formula  symmetry  system  method  remark  metastable (+1/+2) CTL above the VBM [eV]  metastable (+1/+2) CTL below the CBM [eV]  metastable (0/+1) CTL above the VBM [eV]  metastable (0/+1) CTL below the CBM [eV]  metastable (-1/0) CTL above the VBM [eV]  metastable (-1/0) CTL below the CBM [eV]
monoclinic HfO2  P21/c  Nb on Hf's site next to interstitial N  HSE06  Nb_Hf–N_i can rearrange into a lower defect  2.32  3.36  2.10  3.58  4.05  1.64